Simulation summary

monoclinic HfO2 in No. 14, Te replacing O, oxygen site having 3 hafnium neighbours, mean distance 2.08 Å, excess of spin-up over spin-down worth 1 μB at charge +1 and 0 μB at charge 0
functional: DD-r²SCAN
remark: it has rearranged away from the named sites; one charge is never the lowest (negative U); the host also self-traps holes; such values missed their lab check
emission width at 0 K (hole capture at charge 0): 0.45 eV